DFT results

Within r2SCAN, Al_i in Al2Au (Fm-3m) is found to have a defect relaxation volume (192-site supercell) of 7.3 Å³, a shortest defect–Al distance of 2.74 Å and a Bader charge on the Al point-defect atom of 1.01 e.
Within a collision-limit estimate on PBE0-D3(BJ), the gas-phase reaction MoOF3 → MoF3 + O (remark: not checked against measurements) is found to have an upper-limit estimate of log10(k∞ / s⁻¹) at T = 200 °C of -45.6, an upper-limit estimate of log10(k∞ / s⁻¹) at T = 300 °C of -34.7 and an upper-limit estimate of log10(k∞ / s⁻¹) at T = 400 °C of -27.1.
Within HSE06 on r2SCAN+rVV10 geometries, layered hexagonal (held flat) GaN with compensating vacancies on 4.17% of the cation sites and compensating vacancies on 4.17% of the N sites (unstrained Ga46N46 supercell) (remark: not checked against measurements) is found to have a valence band offset relative to the wurtzite phase (anion-aligned) of 0.02 eV and a conduction-band offset relative to the wurtzite phase, aligned at the anions of -0.19 eV.
A Ga atom (bonded to 5 O at 1.86 to 2.04 Å) in amorphous Ga2O3 (defect-free, melt-quenched sample 4) was studied in r2SCAN (remark: such values missed their lab check; a learned potential made the glass), where its ⁷¹Ga QCC (C_Q) equals -16.9 MHz and its EFG asymmetry parameter η equals 0.63.
the reaction AlCl3F* → AlCl2F* + Cl* on Al/Ir-terminated IrAl(110) was studied in harmonic transition-state theory on optB88-vdW//rev-vdW-DF2 (remark: the same calculation in rev-vdW-DF2 missed its lab check on barriers), where its log10 of the forward rate constant in s⁻¹ at 200 °C equals 6.7, its log10 of the forward rate constant in s⁻¹ at 300 °C equals 7.8, its log10 of the forward rate constant in s⁻¹ at 400 °C equals 8.5 and its base-10 logarithm of the per-site reverse rate constant in s⁻¹ at 300 °C and unit coverages equals 4.0.
GaLi2Pt (F-43m) (crystal structure from r2SCAN) was studied in LAK, where its Fermi velocity averaged over the Fermi surface equals 10.3 ×10⁵ m/s.
CH2CHC(ads) → CHCHC(ads) + H(ads) on Si-terminated IrSi(011) (axes b < a < c) was studied in rev-vdW-DF2 (remark: this method missed its lab check), where its energy barrier for the surface reaction from the adsorbed initial state equals 0.83 eV.
Within transition-state theory on optB88-vdW//r2SCAN+rVV10, the reaction O-H* + Ru(tmm)(CO)3 → O-Ru(CO)3(tmm·H)* (Ru(tmm)(CO)3 = tricarbonyl(trimethylenemethane)ruthenium) at a full inhibitor layer of butanethiol (bound by BuSH + OH* → C4H9S* + H2O; 5.6 per nm²), less one molecule per cell, on Cu2O(100) with bridging OH at an areal density of 5.6/nm², standing in for copper's native oxide (10 Pa gas pressure, 1.43 nm² cell) (remark: not checked against measurements; from a constrained structure, not a true saddle; with estimated vibrations) is found to have a log10 of the surface reaction rate constant relative to the adsorbed state, k in s⁻¹, T = 250 °C of -32.7.
An In atom (bonded to 6 O at 2.07 to 2.37 Å) in amorphous oxide with a metal composition of In:Ga:Zn = 3:1:2 (defect-free, melt-quenched sample 1) was studied in LAK on r2SCAN geometries (remark: such values missed their lab check, which had only other elements; a learned potential made the glass), where its ¹¹⁵In NQCC (C_Q) equals 216 MHz.
An O atom (bonded to 1 In, 2 Ga and 1 Zn; 2.70 Å from the defect) at an O vacancy holding one H (charge +1; as H on metal; the missing O was bonded to 1 In and 2 Ga; nearest metals Ga at 1.9 Å, Ga at 1.9 Å, In at 2.7 Å, Zn at 3.4 Å and In at 3.5 Å) in amorphous oxide with a metal composition of In:Ga:Zn = 1:3:2 was studied in r2SCAN (remark: not checked against measurements; a learned potential made the glass; without the cell's charged background, about 0.2 eV higher per unit of positive charge; with the core hole its sign may differ), where its initial-state O 1s core-level shift (CLS) from the mean O binding energy in the defect-free film equals 0.83 eV and its change in the atom's initial-state O 1s binding energy on introducing the defect equals 0.17 eV.
Within rev-vdW-DF2, the decomposition of surface-bound N2H4 to surface-bound NH2NH and H on Mo(110) with 10.7 coadsorbed O atoms per nm² (slab cell with a surface area of 1.12 nm²) (remark: the layer has a lower arrangement that the search missed; the barrier may be too high, as the path starts above the reactants' lowest state) is found to have a length of the breaking N-H bond in the transition state of 1.32 Å, a magnitude of the TS imaginary frequency with the slab atoms held fixed of 1245 cm^-1, a q_Bader(ads) at the TS of -0.08 e and a zero-point energy correction to the forward activation energy of -0.17 eV.
the gas-phase dissociation ZrCpH → ZrH + Cp was studied in CCSD(T)//ωB97X-D3(BJ) (remark: not checked against measurements; a ground state's spin is unsure), where its ΔE_diss(0 K) equals 4.95 eV.
a free-standing (111) slab of polar orthorhombic (Pca21) Hf0.5Zr0.5O2 with 5 cation layers (polar axis c, Hf and Zr in alternate planes, with 1 × (O replaced by N on the positive face and H⁺ added on the negative face) per 45 Å² cell) was studied in r2SCAN+rVV10 (remark: not checked against measurements), where its average net cation charge from Bader analysis in cation layer 1, counted from the face with positive bound charge equals 2.60 e, its average net cation charge from Bader analysis in cation layer 2, counted from the face with positive bound charge equals 2.66 e, its average net cation charge from Bader analysis in cation layer 3, counted from the face with positive bound charge equals 2.67 e, its average net cation charge from Bader analysis in cation layer 4, counted from the face with positive bound charge equals 2.68 e and its average net cation charge from Bader analysis in cation layer 5, counted from the face with positive bound charge equals 2.65 e.
An In atom (neighbours O at 2.15, 2.18, 2.19 and 2.42 Å; H at 1.80 Å; nearest metal In at 3.19 Å; 1.8 Å from the defect) at an O vacancy holding two H (charge +2; as one H on metal and a hydroxyl; the missing O was bonded to 4 In; nearest metals In at 2.0 Å, In at 2.3 Å, In at 2.4 Å, In at 3.0 Å and In at 3.7 Å) in amorphous In2O3 was studied in HSE06 on r2SCAN geometries (remark: such values missed their lab check, which had only other elements; a learned potential made the glass), where its ¹¹⁵In NQCC (C_Q) equals -355 MHz and its EFG asymmetry parameter η equals 0.51.
Within r2SCAN ΔSCF, a Ga atom (neighbours O at 1.87, 1.90, 1.94 and 2.08 Å; H at 1.69 Å; nearest metal Ga at 2.85 Å; 1.69 Å from the defect) at interstitial H (charge -1; as H on metal; nearest metals Ga at 1.7 Å, Ga at 1.8 Å, Ga at 3.2 Å, Ga at 3.3 Å and Ga at 3.6 Å) in amorphous Ga-Zn oxide (Ga:Zn = 2:1) (remark: not checked against measurements; a learned potential made the glass; usually not the lowest form at this charge; includes a lasting rearrangement of the glass; without the cell's charged background, about 0.2 eV higher per unit of positive charge) is found to have a ΔBE(Ga 2p) relative to the Ga mean in the defect-free film of -0.24 eV.
Within r2SCAN ΔSCF, Ga on Zn's site next to Na on Zn's site in wurtzite ZnO (P63mc) (charge 0, atom: Na with 4 O at 2.16 to 2.21 Å, part of the defect) (remark: such values missed their lab check, which had only other elements) is found to have a ΔEB(Na 1s) relative to Na_Zn (q = -1) of 0.52 eV, an initial-state component of the Na 1s XPS chemical shift, referenced to sodium substituting for zinc in the -1 charge state of 0.51 eV and a core-hole screening contribution to the Na 1s binding-energy shift with respect to substitutional Na_Zn with charge -1 of 0.01 eV.